| crystal | system | method | remark | thermodynamic energy threshold E_thr at 0 K [eV] |
|---|---|---|---|---|
| loss of S⁻ from PbS2 on gas-phase electron attachment to leave neutral PbS | - | PBE0-D3(BJ)//ωB97X-D3(BJ) | not checked against measurements | -0.20 |
| dissociative (e,2e) reaction of gas-phase GeF3 leading to neutral GeF2 and the F⁺ ion | - | CCSD(T)//ωB97X-D3(BJ) | not checked against measurements | 20.19 |
| H⁻ + GeH(SiH3)⁺ (rearranged) ion-pair channel of gas-phase GeH2(SiH3) under electron impact | - | ωB97M-V//ωB97X-D3(BJ) | not checked against measurements | 9.64 |
| gas-phase dissociative electron attachment e⁻ + AcOEt → CH3CH2OCO + CH3⁻ | parent molecule: ethyl acetate | r²SCAN-D4//ωB97X-D3(BJ) | not checked against measurements | 3.82 |
| gas-phase dissociative ionization e⁻ + TaEtCl → TaEt + Cl⁺ + 2 e⁻ | - | CCSD(T)//ωB97X-D3(BJ) | not checked against measurements; a ground state's spin is unsure; spin-contaminated | 18.04 |
| dissociative (e,2e) reaction of gas-phase ZrF3Cl leading to neutral ZrF3 and the Cl⁺ ion | - | PBE0-D3(BJ)//ωB97X-D3(BJ) | not checked against measurements | 18.01 |
| gas-phase ion-pair formation e⁻ + InMe3(OMe2) → InMe2(OMe2)⁺ + CH3⁻ + e⁻ | - | B2GP-PLYP-D3(BJ)//ωB97X-D3(BJ) | not checked against measurements | 7.77 |
| NH2⁻ formation from MoF4(NH2) by gas-phase DEA with loss of neutral MoF4 | - | CCSD(T)//ωB97X-D3(BJ) | not checked against measurements; some of this molecule's thresholds have a large triples correction | 2.35 |
| gas-phase ion-pair formation e⁻ + tmeda → CH3NCH2CH2N(CH3)2⁺ (rearranged) + CH3⁻ + e⁻ | parent molecule: tetramethylethylenediamine | r²SCAN-D4//ωB97X-D3(BJ) | not checked against measurements | 8.00 |
| the gas-phase dissociative electron attachment e⁻ + BF(NH2)2 → B(NH2)2⁻ + F | - | PBE0-D3(BJ)//ωB97X-D3(BJ) | not checked against measurements | 7.11 |
| the gas-phase dissociative ionization e⁻ + GaMe(NiPr2) → Ga(NiPr2)⁺ + CH3 + 2 e⁻ | - | ωB97M-V//ωB97X-D3(BJ) | not checked against measurements | 8.10 |
| loss of I⁻ from MoO2I2 on gas-phase electron attachment to leave neutral MoO2I | - | r²SCAN-D4//ωB97X-D3(BJ) | not checked against measurements | 0.03 |
| the gas-phase dissociative electron attachment e⁻ + Ta(OMe)3 → Ta(OMe)2 + OCH3⁻ | - | r²SCAN-D4//ωB97X-D3(BJ) | not checked against measurements; a ground state's spin is unsure | 3.20 |
| GeF3⁺ + I + 2e⁻ channel in electron ionization of gaseous GeF3I | - | CCSD(T)//ωB97X-D3(BJ) | not checked against measurements | 12.81 |
| dissociative electron attachment to gas-phase Co(SiH3)(CO)2 producing Co(SiH3)(CO)⁻ and CO | - | r²SCAN-D4//ωB97X-D3(BJ) | not checked against measurements; a ground state's spin is unsure | -0.48 |
| gas-phase ion-pair formation e⁻ + SbH2(tBu) → SbH2⁻ + tBu⁺ + e⁻ | - | ωB97M-V//ωB97X-D3(BJ) | not checked against measurements | 7.33 |
| loss of Cl⁻ from SbCl3(PH3) on gas-phase electron attachment to leave neutral SbCl2(PH3) | - | r²SCAN-D4//ωB97X-D3(BJ) | not checked against measurements | -0.17 |
| gas-phase dissociative electron attachment e⁻ + Ta(NtBu)Br3 → Ta(NtBu)Br2⁻ + Br | - | PBE0-D3(BJ)//ωB97X-D3(BJ) | not checked against measurements; a ground state's spin is unsure | 2.85 |
| dissociative attachment of a free electron to BF2(NH2) (gas phase, products BF(NH2)⁻ and F) | - | CCSD(T)//ωB97X-D3(BJ) | not checked against measurements | 6.84 |
| the gas-phase ion-pair formation e⁻ + HfCl(NH3) → HfCl⁻ + NH3⁺ + e⁻ | - | r²SCAN-D4//ωB97X-D3(BJ) | not checked against measurements | 10.52 |
| dissociative attachment of a free electron to CH2(SiCl3)2 (gas phase, products SiCl3CHSiCl3⁻ and H) | parent molecule: bis(trichlorosilyl)methane | PBE0-D3(BJ)//ωB97X-D3(BJ) | not checked against measurements | 0.77 |
| gas-phase dissociative electron attachment e⁻ + Ir(acac)3 → Ir(acac)2 + acac⁻ | acac: acetylacetonato | B2GP-PLYP-D3(BJ)//ωB97X-D3(BJ) | not checked against measurements | 0.66 |
| gas-phase dissociative ionization e⁻ + FeCpH(CO)2 → FeH(CO)2 + Cp⁺ + 2 e⁻ | - | r²SCAN-D4//ωB97X-D3(BJ) | not checked against measurements; the double hybrid and the other functionals disagree; a ground state's spin is unsure | 12.82 |
| SiH3⁻ formation from SiH3OO by gas-phase DEA with loss of neutral O2 | parent molecule: silylperoxyl radical | PBE0-D3(BJ)//ωB97X-D3(BJ) | not checked against measurements | 0.54 |